Simulation summary

SiO2 (space group P3_121, trigonal), α-quartz structure, in biaxial tension in (11-20), equal strains in the plane, free along its normal
functional: r2SCAN meta-GGA
volumetric strain under a biaxial strain of 16%: 20.6 %
volumetric strain under a biaxial strain of 18%: 22.1 %
volumetric strain under a biaxial strain of 20%: 23.4 %
volumetric strain under a biaxial strain of 22%: 24.6 %
volumetric strain under a biaxial strain of 24%: 25.8 %

gas-phase reaction YCl2(OEt) → YCl2 + OEt
functional: a collision-limit estimate on PBE0-D3(BJ)
remark: not checked against measurements
log10 k_∞ (s⁻¹), upper bound, 200 °C: -32.9
log10 k_∞ (s⁻¹), upper bound, 300 °C: -23.8
log10 k_∞ (s⁻¹), upper bound, 400 °C: -17.5

isolated Ti adatom on a freestanding 2H-phase WS2 monolayer biaxially stretched by 4%
functional: dielectric-dependent range-separated hybrid r²SCAN
lowest-energy charge state for a mid-gap Fermi level: 0.00 e
highest stable charge state: 2 e
minimum stable defect charge q_min: 0.00 e

uncovered (110) face of molybdenum, O atom (bonded to H and C, and to 2 Mo of the surface) of intact adsorbed EtOH, coverage 0.89 per nm²
functional: r²SCAN+rVV10
bond length d(O-H): 0.97 angstrom
bond length d(O-C): 1.47 angstrom
shortest O–Mo bond length to the surface: 2.36 angstrom
longest adsorbate–surface O–Mo bond: 2.39 angstrom
vertical position with respect to the top non-H surface atom prior to adsorption: 2.0 angstrom

Y3Al5O12 garnet, Y-site Mo
functional: HSE06 hybrid DFT
shortest Mo–O bond length, q = +3: 2.01 angstrom
Δr(Mo) from the lattice site, q = +3: 0.02 angstrom
shortest Mo–O bond length, q = +2: 2.07 angstrom
Δr(Mo) from the lattice site, q = +2: 0.00 angstrom
shortest Mo–O bond length, q = 0: 2.14 angstrom
Δr(Mo) from the lattice site, q = 0: 0.07 angstrom

CH3CH2CH2CH2 adsorbate on γ-phase TiAl(110) with Al termination
functional: rev-vdW-DF2
remark: this method missed its lab check
formation energy relative to CH4(g) and H2(g): 2.39 eV

alpha-Ge, H interstitial adjacent to substitutional C, net spin 1 μB at charge 0 and 0 μB at charge -1, in a metastable form at charge -1
functional: DD-r²SCAN
remark: such barriers missed their lab check, and real ones can be far lower
classical electron trapping barrier from configuration-coordinate potential energy curves, defect charge 0 before capture: 0.00 eV
Marcus-theory energy barrier to electron capture, initial charge 0: 0.00 eV
Marcus barrier height for hole trapping at the defect with charge -1: 0.12 eV

Mo2N (space group I4_1/amd, tetragonal), N-site Ag, rich limits set by the pure elements or spontaneous vacancies, ignoring other compounds
functional: PBEsol on r²SCAN geometries
remark: not checked against measurements; the host's order may not be its lowest; the perfect host can distort, which makes this less sure
Ag impurity formation energy in the Mo-rich limit, referenced to bulk Ag: 7.22 eV
Ag impurity formation energy in the N-rich limit, referenced to bulk Ag: 7.81 eV